Within rev-vdW-DF2 on r2SCAN+rVV10 geometries, lone Pt adatom on a suspended 1H-MoS₂ sheet, one layer thick, strained 2% in biaxial tension, with two nearest S vacancies on opposite surfaces (remark: the same calculation in r2SCAN+rVV10 missed its lab check; the top is a crossing of two electronic states) is found to have an energy relative to the free atom (at the transition state for passing through) of -4.17 eV and an energy relative to an adatom on the pristine sheet (at the transition state for passing through) of -0.94 eV.